First-principles data

Task: estimate the HSE03 result for Hg2SeTe (R3m).
Answer: calculated band gap Eg 0.0 eV

Q: What does HSE06@PBE give for the trigonal ordered MgS0.5Se0.5 (11-20) surface (P3m1, #156) (film thickness 6.2 Å)?
A: The calculated band gap Eg is 3.9 eV.

Q: What does PBE0@PBE give for LiNbO3-type lithium metatantalate?
A: The calculated band gap Eg is 6.3 eV.
In experiments on LiTaO3 (R3c), the band gap is 4.7 eV.

Q: What does SCAN give for monoclinic ordered Si3.5GeSn1.5C (Cm, #8)?
A: The calculated band gap Eg is 0.0 eV.

Task: estimate the DFT (PBEsol) result for orthorhombic RbO (Immm, #71).
Answer: calculated band gap Eg 1.8 eV

Q: What does revPBE give for a sheet of trigonal PtSSe (P-3m1, #164) (thickness 1 layer)?
A: The calculated band gap Eg is 1.6 eV.

Q: What does rev-vdW-DF2 give for the (110) surface of RuCoNiGe6 (Imm2) (9.8 Å film)?
A: The calculated band gap Eg is 0.0 eV.

Task: estimate the DFT (PBEsol) result for monoclinic Ga6PN5 (Cm, #8).
Answer: calculated band gap Eg 0.5 eV